Calculated properties

formula & space group & case & method & result \\
\hline
RbSrMgIn & F-43m & - & optB86b-vdW & density of states within about 0.2 eV of the Fermi level 0.972 states/eV per atom; mean Fermi velocity 4.023 10⁵ m/s \\
Nb3C2 & P4/mbm & on the lattice of Nb3B2 & hybrid DFT (HSE06) & density of states within about 0.2 eV of the Fermi level 0.397 states/eV per atom \\
ScHfCuZn & P4mm & - & LDA (VWN) & density of states within about 0.2 eV of the Fermi level 1.130 states/eV per atom \\
SnReS2Se2 & P-6m2 & - & hybrid DFT (HSE06) & density of states within about 0.2 eV of the Fermi level 0.304 states/eV per atom \\
Ta3InB & Pm-3m & on the lattice of Zr3InB & optB88-vdW & density of states within about 0.2 eV of the Fermi level 1.298 states/eV per atom \\
ScTa3Nb4 & P4/mmm & - & WC & density of states within about 0.2 eV of the Fermi level 1.522 states/eV per atom \\
W3Ti & Pm-3n & - & MS-B86bl & density of states within about 0.2 eV of the Fermi level 1.018 states/eV per atom \\
LaNi2Sn & R-3m & - & MS-PBEl & density of states within about 0.2 eV of the Fermi level 0.795 states/eV per atom; mean Fermi velocity 3.858 10⁵ m/s \\
Sr2NbSnO6 & I4/m & - & DFT (PBEsol) & density of states within about 0.2 eV of the Fermi level 0.188 states/eV per atom \\
HfCuSn & P63mc & -1% uniaxial strain along [1-100] & hybrid DFT (HSE06) & density of states within about 0.2 eV of the Fermi level 0.239 states/eV per atom; energy relative to the unstrained cell 1.019 meV/atom; uniaxial stress, positive in tension -1.727 GPa \\
CaIr2SiPb & I4mm & fixed CaIr2SiGe cell & LAK & density of states within about 0.2 eV of the Fermi level 0.240 states/eV per atom \\
YPtZnAl2 & I4mm & - & DFT (PBEsol) & density of states within about 0.2 eV of the Fermi level 0.492 states/eV per atom; shear modulus (Hill average) 38.69 GPa; Young's modulus (Hill average) 103.5 GPa; elastic constant C11 141.3 GPa; elastic constant C12 74.92 GPa; elastic constant C13 93.74 GPa \\